First-principles data

DFT (r2SCAN) run on Cs2BaSrTe2F2 (P4mm) (remark: doubtful) finished: hole effective mass mh* harmonically averaged over directions = 1.470 m₀
BEEF-vdW run on HfZrCl4Br4 (P2) (remark: doubtful) finished: hole effective mass mh* harmonically averaged over directions = 3.630 m₀
revTPSS run on BaSr2Si3O9 (R3m) finished: hole effective mass mh* harmonically averaged over directions = 1.536 m₀
MS1 run on MgZnGeSiAs4 (I-4) finished: hole effective mass mh* harmonically averaged over directions = 0.213 m₀, ΔE_mix vs. I-4 Zn2GeSiAs4 and I-4 Mg2GeSiAs4 = 12.90 meV/atom
AM05 run on Cs2Rb4Au6Sb3As (Pm) (remark: doubtful) finished: hole effective mass mh* harmonically averaged over directions = 0.570 m₀
DFT-PBEsol run on Mg5STe4 (Imm2) finished: hole effective mass mh* harmonically averaged over directions = 0.590 m₀
DFT-PBEsol run on MgPbS2 (C2/m) finished: hole effective mass mh* harmonically averaged over directions = 0.619 m₀, modulus of rigidity (Hill average) = 35.32 GPa, VRH Young's modulus = 89.78 GPa, polycrystalline Poisson's ratio ν (Hill average) = 0.271, longitudinal sound speed in the polycrystalline material = 4.447 km/s
r2SCAN+D3(BJ)-ATM run on SrCa3Ge2 (Pmc21) finished: hole effective mass mh* harmonically averaged over directions = 0.412 m₀
DFT (r2SCAN) run on Ag3AlGa2S6 (P31m) (remark: doubtful) finished: hole effective mass mh* harmonically averaged over directions = 0.599 m₀
DFT (r2SCAN) run on Ag3VS3Se (R3m) finished: hole effective mass mh* harmonically averaged over directions = 0.712 m₀, median optical excitation energy = 4.025 eV
DFT-PBEsol run on NaLiMnBr4 (I-4) (remark: doubtful: two programs disagree under PBEsol) finished: hole effective mass mh* harmonically averaged over directions = 2.659 m₀
TASK run on Br2ICl (C2/m) finished: hole effective mass mh* harmonically averaged over directions = 1.375 m₀
DFT-PBEsol run on LiNbRhIn (F-43m) (remark: doubtful) finished: hole effective mass mh* harmonically averaged over directions = 0.283 m₀
rev-vdW-DF2 run on Ag2SeS3Ta2O14 (Pm) (remark: doubtful) finished: hole effective mass mh* harmonically averaged over directions = 4.024 m₀
DFT (r2SCAN) run on LuBiO4 (I41/a) (remark: doubtful) finished: hole effective mass mh* harmonically averaged over directions = 1.604 m₀
DFT-PBEsol run on ScAsS4 (I-4) (remark: doubtful: it relaxed to a cell whose proportions differ from the given one's by over 8%) finished: hole effective mass mh* harmonically averaged over directions = 1.034 m₀